| compound | space group | functional | result | experiment |
|---|---|---|---|---|
| AuLiI2 | F222, no. 22 | r²SCAN+rVV10 | ρ_calc 5.83 g cm⁻³; cohesion energy 2.76 eV per atom | - |
| germanium dichloride | P4_12_12, no. 92 | optB86b-vdW | ρ_calc 2.88 g cm⁻³ | - |
| Ni2TiZrH6 | Amm2, no. 38 | r²SCAN+rVV10 | ρ_calc 5.99 g cm⁻³; energy above the lowest-energy combination of other phases 7 meV atom⁻¹; cohesion energy 3.90 eV per atom; DOS(EF) 0.27 per eV per atom | - |
| Zr6P2O | C2/m, no. 12 | r²SCAN+rVV10 | ρ_calc 6.54 g cm⁻³; energy above the lowest-energy combination of other phases 22 meV atom⁻¹; cohesion energy 6.56 eV per atom; DOS(EF) 0.52 per eV per atom | - |
| CsIn4SbAs | I-4m2 | DFT (r2SCAN) | ρ_calc 5.19 g cm⁻³; energy above the lowest-energy combination of other phases 81 meV atom⁻¹; DOS(EF) 0.35 per eV per atom | - |
| Na3Ge3AsP2 | P3m1, no. 156 | DFT (r2SCAN) | ρ_calc 3.48 g cm⁻³; energy above the lowest-energy combination of other phases 24 meV atom⁻¹ | - |
| SnSrP | P4/nmm, no. 129 | DFT (r2SCAN) | ρ_calc 4.58 g cm⁻³; energy above the lowest-energy combination of other phases -27 meV atom⁻¹; DOS(EF) 0.28 per eV per atom | - |
| As4O4Cl4 | I-4, no. 82 | r²SCAN+rVV10 | ρ_calc 2.93 g cm⁻³; energy above the lowest-energy combination of other phases 49 meV atom⁻¹; cohesion energy 3.49 eV per atom | - |
| ZnNaPS4 | I-4, no. 82 | r²SCAN+rVV10 | ρ_calc 2.51 g cm⁻³; energy above the lowest-energy combination of other phases 32 meV atom⁻¹; cohesion energy 3.41 eV per atom | - |
| LiNaAs2Se4 | Pc, no. 7 | r²SCAN+rVV10 | ρ_calc 4.31 g cm⁻³; energy above the lowest-energy combination of other phases 5 meV atom⁻¹; cohesion energy 3.10 eV per atom | - |
| HgBaPF | P4/nmm, no. 129 | DFT (r2SCAN) | ρ_calc 7.16 g cm⁻³; energy above the lowest-energy combination of other phases 90 meV atom⁻¹; cohesion energy 3.55 eV per atom | - |
| ScI3 | P63/mmc | r²SCAN+D4 | ρ_calc 3.82 g cm⁻³; energy above the lowest-energy combination of other phases 132 meV atom⁻¹ | ScI3 (R-3): density 4.7 g/cm³ |
| Zr2N2Se | P-3m1 | DFT (r2SCAN) | ρ_calc 6.26 g cm⁻³; energy above the lowest-energy combination of other phases 13 meV atom⁻¹; cohesion energy 6.58 eV per atom | - |
| CaCuTeF | P4/nmm | r²SCAN+rVV10 | ρ_calc 5.62 g cm⁻³; energy above the lowest-energy combination of other phases 42 meV atom⁻¹; cohesion energy 4.51 eV per atom | - |
| Ga2GeS4 | P2, no. 3 | r²SCAN+rVV10 | ρ_calc 3.71 g cm⁻³; energy above the lowest-energy combination of other phases 81 meV atom⁻¹; cohesion energy 3.79 eV per atom | - |
| Ba3KGe4 | Imm2, no. 44 | DFT (r2SCAN) | ρ_calc 4.69 g cm⁻³; energy above the lowest-energy combination of other phases 24 meV atom⁻¹; cohesion energy 3.40 eV per atom; DOS(EF) 0.33 per eV per atom | - |